Q: What does rev-vdW-DF2 give for the transfer of one hydrogen atom from SiHCl3* to the surface, leaving SiCl3*, on NiSi(111) (Ni/Si-terminated, 2.6 preadsorbed PF3/nm²) (1.16 nm² cell)?
A: The transition-state Si–H bond length for the bond being broken is 1.59 Å, the imaginary frequency of the transition state (magnitude, rigid slab) is 230 cm⁻¹, the net adsorbate charge at the transition state from Bader analysis is -0.21 e and the zero-point energy correction to the forward activation energy is -0.08 eV.